Calculated properties

VMn2S4(001) in C2/m, no. 12, t_film = 5.2 Å; PBEsol; magnetization M: 0.54 Bohr magnetons per atom
tetragonal Pt2Si, Mn substitutional on Pt (MnPt), sublattice concentration 1/16; PBEsol; N(E) within ~0.4 eV of E_F: 0.313 states/eV per atom
MgCa2Te3 in Immm, no. 71; HSE06; mean atomic volume: 30.4 Å³/atom
AlRbO2 in I-42d, no. 122; r²SCAN+D3(BJ)-ATM; electron effective mass: 0.39 m_0
In5N2PAs2 in Cm, Sb substituting for As, 1 in 6; PET-OMAD-S (machine-learned potential); substitution energy E_sub: 0.66 eV
PtSn2S4Se2, neutral vacancy on the Sn sublattice (VSn) (next to 3 S and 3 Se) in a sheet, 27-site supercell, all Δμ = 0 relative to the elemental phases; HSE06; formation energy: 3.44 eV
SnPd5Ge in P4/mmm, no. 123, neutral vacancy on the Sn sublattice (VSn), 28-site supercell, all Δμ = 0 relative to the elemental phases; r2SCAN; formation energy: 3.34 eV
AlGa3As2Sb2(010) in Cm, no. 8, t_film = 4.2 Å; SevenNet-l3i5 (machine-learned potential); γ_surf: 0.41 J m-2
ZrTi2MoN2 in P2/m, neutral H interstitial, 24-atom cell, from the pure elements; HSE06 (remark: doubtful: it includes the strain energy of another functional's geometry); formation energy: -0.45 eV
In6Ga2As5Sb3 in Pm, Sn substituting for As (site 3 of 5), 1 in 10; HSE06; theoretical occupied-unoccupied gap: 0.000 eV
Ag4Y4SeS3Te4 in Pm, no. 6; MACE-MPA-0 (machine-learned potential); E_form: -1.16 eV/atom
Rb2TeBr6(101) in I4/m, no. 87, t_film = 18.6 Å; PBEsol; VBM depth below vacuum: 6.08 eV
AgCuCr2SbS6 in C2, no. 5; LDA; magnetization M: 0.45 Bohr magnetons per atom
Cu2O in Cmcm, (110) surface, 13.1 Å film; r2SCAN; γ_surf: 0.53 J m-2
Hf4NbC2N3 in Cm, (010) surface, 9.0 Å film; vdW-DF3-opt1; N(E) within ~0.2 eV of E_F: 0.343 states/eV per atom
Zn2Co2Ir2TiHf in P-4m2, no. 115, neutral vacancy on the Ir sublattice (VIr), 32-site supercell, all Δμ = 0 relative to the elemental phases; r²SCAN+rVV10; formation energy: 2.39 eV
MgNaSb in P4/nmm, no. 129, Te substitutional on Sb (TeSb), sublattice concentration 1/16; N12; substitution energy E_sub: -0.30 eV
B2NP in R3m, no. 160, neutral vacancy on the B sublattice (VB) (site 4 of 4), 32 atoms per supercell; GFN1-xTB (tight binding); theoretical largest energy gap near the Fermi level: 1.788 eV; theoretical occupied-unoccupied gap: 0.000 eV
TlYbS2 in R-3m, neutral S vacancy, 28-atom cell; TM; N(E) within ~0.4 eV of E_F: 0.315 states/eV per atom
KYSiS4 in P21; SOGGA11-X; theoretical largest energy gap near the Fermi level: 5.758 eV; theoretical occupied-unoccupied gap: 5.758 eV
ScAu5 in C2/m, (010) surface, 4.1 Å film; HSE06; N(E) within ~0.2 eV of E_F: 0.404 states/eV per atom
CoSrGe2O6(001) in C2/c, no. 15, t_film = 5.3 Å; PBEsol (remark: doubtful: the result may have an error that comes from the set-up or the analysis); maximum atom-resolved spin moment: 2.453 Bohr magnetons
Ni2CoMoSi5 in I-4m2, no. 119, neutral Mo on the Co site (MoCo), 45-site supercell, all Δμ = 0 relative to the elemental phases; HSE06 (remark: doubtful: it includes the strain energy of another functional's geometry); formation energy: 1.60 eV
In2Ni2Ca in C2/m, no. 12; r2SCAN; mean atomic volume: 20.0 Å³/atom
Zr2AsN in P4/mmm, no. 123; r²SCAN+D3(BJ)-ATM; N(E) within ~0.4 eV of E_F: 0.439 states/eV per atom
AlGa5N4As2 in Cm, no. 8, neutral vacancy on the Ga sublattice (VGa) (site 5 of 5), 36-site supercell, all Δμ = 0 relative to the elemental phases; r2SCAN; formation energy: 3.30 eV
SnHfO4 in I-4m2, no. 119, neutral vacancy on the Sn sublattice (VSn), 30 atoms per supercell; LDA; net spin magnetization integrated over the cell: 4.002 Bohr magnetons; maximum atom-resolved spin moment: 0.413 Bohr magnetons
OsMgO4, (010) film, ~13 Å slab cut parallel to {110} of the tetragonal parent structure, with Se occupying the outermost O sites; TASK (remark: doubtful); E_vac − E_F: 5.26 eV
In2Ag8Mg(100) in C2/m, no. 12, t_film = 21.5 Å; PBEsol; N(E) within ~0.2 eV of E_F: 0.298 states/eV per atom
BeMgSe2 in Cm, no. 8, Po substitutional on Se (PoSe) (next to 1 Be), sublattice concentration 1/24; r²SCAN+D3(BJ)-ATM; theoretical largest energy gap near the Fermi level: 2.804 eV; theoretical occupied-unoccupied gap: 2.804 eV
ZnSnSb2 in I-42d; PBEsol; Voigt–Reuss–Hill shear modulus: 23.25 GPa; VRH Young's modulus: 59.91 GPa; C11: 68.35 GPa; C12: 37.05 GPa; C13: 36.13 GPa; C33: 69.23 GPa
Sn2As2Te5 in P-3m1; HSEsol; theoretical largest energy gap near the Fermi level: 0.282 eV; theoretical occupied-unoccupied gap: 0.282 eV